Formula	Case	Functional	Volume per cation site (at the transition state) [Å³]	C/a ratio (at the transition state)	Calculated band gap (at the transition state) [eV]
wurtzite Al0.75Sc0.25N with Zn on 8.33% of the cation sites and O on 8.33% of the anion sites	stress-free, one quasi-random Al32Sc12Zn4N44O4 cell, uniform polarization reversal through the layered hexagonal structure	r²SCAN+rVV10	21.56	1.287	2.2